First-principles data

Compound  Symmetry  Case  Method  Result
orthorhombic FO₇Ta₃  #65  -  HSE06  calculated VBM–CBM gap 3.77 eV
triclinic Mg₄N₄Ti  #2  -  r²SCAN  volume per atom 11.9 Å³/atom
tetragonal Ba₂IrO₄  #139  (001) slab  r²SCAN  γ_surf 0.42 J/m2
Li2B2S5  Cmcm  -  r2SCAN+rVV10  formation energy per atom -0.82 eV per atom
Bi3ScSe6  P21/m  (10-1) surface  r2SCAN+rVV10  γ_surf 0.30 J/m2
monoclinic K₃Mo₂NaO₈  #15  -  HSE06  calculated VBM–CBM gap 5.94 eV
triclinic FeO₅SbSr  #2  -  r2SCAN+U  shear elastic modulus 48 GPa; modulus of elasticity in tension 126 GPa
BiO(IO3)  Pca21  -  r2SCAN+D4  calculated minimum direct band gap 3.10 eV
palmierite-type Ba₃O₈V₂  -  -  r2SCAN+rVV10  shear elastic modulus 38 GPa; modulus of elasticity in tension 99 GPa
β-O₄SiSr₂  #14  -  HSE06  calculated minimum direct band gap 6.37 eV; calculated E_g^SOC 6.34 eV
AgZn2GaS4  I-4  temperature: 300  Boltzmann equation in r2SCAN+rVV10  Tr(κ_L)/3 at room temperature from DFT (r2SCAN) and the Boltzmann transport equation 4.25 W m⁻¹ K⁻¹; lowest directional κ_L at room temperature (r2SCAN, phonon BTE) 3.54 W m⁻¹ K⁻¹; ratio of largest to smallest principal lattice thermal conductivity at room temperature from the phonon Boltzmann equation at the r²SCAN level 1.30; r2SCAN Boltzmann-equation mean phonon linewidth relative to frequency at room temperature 1.52 %; relative coherence contribution to the lattice thermal conductivity at room temperature (BTE, r2SCAN) 2.69 %
trigonal GeMgO₆Te  #163  -  DD-RSH-CAM with spin-orbit coupling  calculated VBM–CBM gap 6.64 eV
monoclinic AsRuTe  #14  temperature: 300  Boltzmann equation in PET-MAD, on a structure that the potential relaxed and DFT didn't  off-diagonal share of the lattice thermal conductivity at room temperature in an MLIP-based BTE calculation 0.50 %; four-phonon scattering fraction for heat-carrying phonons at room temperature (BTE, MLIP) 4.1 %; phonon mean free path at 50% cumulative lattice thermal conductivity at room temperature (BTE, machine-learning potential) 72.4 nm; lattice contribution to the a-axis thermal conductivity at room temperature (MLFF + BTE) 18.51 W m⁻¹ K⁻¹; b-axis lattice thermal conductivity at room temperature (machine-learned interatomic potential, phonon BTE) 20.35 W m⁻¹ K⁻¹; c-axis κ_lat at room temperature from Boltzmann transport with a machine-learned force field 20.26 W m⁻¹ K⁻¹
cubic InO  #221  -  r²SCAN  signed spin polarisation of the current (majority +, minority −) 0.00 %; smallest principal value of the plasma frequency tensor 5.99 eV; ħω_p (largest principal component) 5.99 eV; product of bulk resistivity and electron mean free path 7.3 10⁻¹⁶ Ω m²; minimum ρλ over the transport axes 7.3 10⁻¹⁶ Ω m²; resistivity–mean free path product along the least favorable axis 7.3 10⁻¹⁶ Ω m²
tetragonal MgP₄Si₂Zn  #82  -  HSE06  calculated minimum direct band gap 2.02 eV
monoclinic Cs₄P₂Se₉  #15  -  r2SCAN+rVV10  frequency of the most intense infrared-active mode 466 1/cm; maximum IR mode intensity 604 km/mol per formula unit; volume-normalised total infrared band strength 3.82 km/mol per Å³; IR intensity ratio I_max/ΣI 30 %; highest Γ-point phonon frequency without LO–TO splitting 480 1/cm